Computed values

* amorphous mixed oxide of indium, gallium and zinc in the atomic proportions 5:1:3, In atom (bonded to 5 O; to 6 O without the defect; 2.35 Å from the defect) at an O vacancy holding one H (charge +1; as H on metal; the missing O was bonded to 3 In and 1 Ga; nearest metals Ga at 1.8 Å, In at 2.2 Å, In at 2.3 Å, In at 2.3 Å and In at 3.4 Å): r2SCAN meta-GGA (remark: not checked against measurements; a learned potential made the glass; without the cell's charged background, about 0.2 eV higher per unit of positive charge; with the core hole its sign may differ) initial-state In 1s core-level shift (CLS) from the mean In binding energy in the defect-free film 0.50 eV, initial-state chemical shift of the In 1s XPS binding energy from the same atom's defect-free value 0.27 eV
* amorphous indium gallium oxide with an atomic In:Ga ratio of 1:1, In atom (bonded to 5 O and 1 H; to 6 O without the defect; 1.92 Å from the defect) at an O vacancy holding one H (charge +1; as H on metal; the missing O was bonded to 1 In and 3 Ga; nearest metals Ga at 1.8 Å, In at 2.0 Å, Ga at 2.5 Å, Ga at 2.7 Å and Ga at 3.0 Å): r2SCAN meta-GGA (remark: not checked against measurements; a learned potential made the glass; without the cell's charged background, about 0.2 eV higher per unit of positive charge; with the core hole its sign may differ) initial-state In 1s core-level shift (CLS) from the mean In binding energy in the defect-free film 0.40 eV, initial-state chemical shift of the In 1s XPS binding energy from the same atom's defect-free value 0.23 eV
* amorphous InGaZnO4 (cooled at 3 K/ps), In atom (bonded to 6 O; to 5 O without the defect; 2.53 Å from the defect) at interstitial H (charge -1; as a hydroxyl; nearest metals In at 2.3 Å, Ga at 2.5 Å, In at 2.5 Å, Ga at 2.8 Å and Zn at 3.0 Å): r2SCAN meta-GGA (remark: not checked against measurements; a learned potential made the glass; metals trap two of the electrons, and in HSE06 such forms are almost never as stable as charge +1; without the cell's charged background, about 0.2 eV higher per unit of positive charge; with the core hole its sign may differ) initial-state In 1s core-level shift (CLS) from the mean In binding energy in the defect-free film 0.17 eV, initial-state chemical shift of the In 1s XPS binding energy from the same atom's defect-free value 0.22 eV
* amorphous In-Ga-Zn oxide (In:Ga:Zn = 10:1:1), In atom (bonded to 6 O; 3.57 Å from the defect) at an O vacancy (charge 0; the missing O was bonded to 2 In and 1 Ga; nearest metals Ga at 1.8 Å, In at 2.1 Å, In at 2.6 Å, In at 3.1 Å and In at 3.2 Å): r2SCAN meta-GGA (remark: not checked against measurements; a learned potential made the glass; it may ionize in a larger cell; with the core hole its sign may differ) initial-state In 1s core-level shift (CLS) from the mean In binding energy in the defect-free film -0.04 eV, initial-state chemical shift of the In 1s XPS binding energy from the same atom's defect-free value 0.04 eV
* amorphous In-Ga-Zn oxide (In:Ga:Zn = 2:1:2), In atom (bonded to 6 O; 3.74 Å from the defect) at interstitial H (charge -1; as a hydroxyl; nearest metals Ga at 2.4 Å, Zn at 2.4 Å, Zn at 2.6 Å, Zn at 2.7 Å and Zn at 2.9 Å): r2SCAN meta-GGA (remark: not checked against measurements; a learned potential made the glass; metals trap two of the electrons, and in HSE06 such forms are almost never as stable as charge +1; includes a lasting rearrangement of the glass; without the cell's charged background, about 0.2 eV higher per unit of positive charge; with the core hole its sign may differ) initial-state In 1s core-level shift (CLS) from the mean In binding energy in the defect-free film 0.03 eV, initial-state chemical shift of the In 1s XPS binding energy from the same atom's defect-free value 0.03 eV
* amorphous indium zinc oxide with an atomic In:Zn ratio of 1:5, In atom (bonded to 5 O; 3.74 Å from the defect) at an O vacancy holding two H (charge +2; as one H on metal and a hydroxyl; the missing O was bonded to 1 In and 3 Zn; nearest metals Zn at 1.9 Å, Zn at 2.2 Å, In at 2.3 Å, Zn at 2.8 Å and Zn at 3.1 Å): r2SCAN meta-GGA (remark: not checked against measurements; a learned potential made the glass; without the cell's charged background, about 0.2 eV higher per unit of positive charge; with the core hole its sign may differ) initial-state In 1s core-level shift (CLS) from the mean In binding energy in the defect-free film 0.60 eV, initial-state chemical shift of the In 1s XPS binding energy from the same atom's defect-free value 0.01 eV
* amorphous mixed oxide of indium, gallium and zinc in the atomic proportions 4:1:1, In atom (with a share of the trapped electrons; neighbours O at 2.08, 2.15 and 2.16 Å; nearest metal Zn at 2.74 Å; 1.78 Å from the defect) at an O vacancy holding one H (charge -1; as H on metal; the missing O was bonded to 1 In and 2 Ga; nearest metals Zn at 1.7 Å, In at 1.8 Å, In at 2.3 Å, In at 2.4 Å and Ga at 3.5 Å): r2SCAN meta-GGA (remark: not checked against measurements; a learned potential made the glass; metals trap two of the electrons, and in HSE06 such forms are almost never as stable as charge +1; without the cell's charged background, about 0.2 eV higher per unit of positive charge; with the core hole its sign may differ) initial-state In 1s core-level shift (CLS) from the mean In binding energy in the defect-free film 0.66 eV, initial-state chemical shift of the In 1s XPS binding energy from the same atom's defect-free value 0.27 eV
* amorphous indium zinc oxide with an atomic In:Zn ratio of 1:1, In atom (bonded to 5 O; 3.14 Å from the defect) at an O vacancy holding one H (charge +1; as H on metal; the missing O was bonded to 2 In and 1 Zn; nearest metals In at 2.0 Å, Zn at 2.1 Å, In at 2.2 Å, In at 3.1 Å and Zn at 3.7 Å): r2SCAN meta-GGA (remark: not checked against measurements; a learned potential made the glass; without the cell's charged background, about 0.2 eV higher per unit of positive charge; with the core hole its sign may differ) initial-state In 1s core-level shift (CLS) from the mean In binding energy in the defect-free film -0.08 eV, initial-state chemical shift of the In 1s XPS binding energy from the same atom's defect-free value 0.10 eV